compound & symmetry & case & theory & remark & net spin moment of the cell [μB] & largest spin moment on one atom [μB] \\
\hline
Ge2SiN4 & Cc & neutral Si vacancy, 28-atom cell & RPBE & - & 4.001 & 0.496 \\
Mg4SSeTe2 & No. 38 & I_S, 1 in every 4 substituted & PBEsol & doubtful & 0.252 & 0.008 \\
zinc-blende scandium(III) nitride & - & magnesium-on-scandium substitution, 12.5% Mg & PBE & - & 1 & 0.111 \\
zinc tungsten oxide & P2/c & phosphorus-on-oxygen substitution (2-fold site), 1 in 16 & LDA & - & 1 & 0.552 \\